Computed values

PrNiSi₂ (Amm2)
functional: hybrid DFT (HSE06)
magnetic moment per atom: 0.53 μB per atom

V₄CrFe (P4/mmm), (001) in-plane biaxial strain of +2%
functional: DFT (r2SCAN)
lattice parameter a: 2.946 Å
c-axis lattice parameter: 8.681 Å
density: 6.870 g/cm^3
mean nearest-neighbor separation: 2.516 Å
shortest Fe–neighbor distance in the first coordination shell: 2.513 Å
maximum first-shell bond length around iron: 2.513 Å

InAlPSb (R3m)
functional: MVS
calculated band gap Eg: 0.55 eV

K2HfTaO6 (Fm-3m)
functional: MS2
heat of formation: -2.73 eV/atom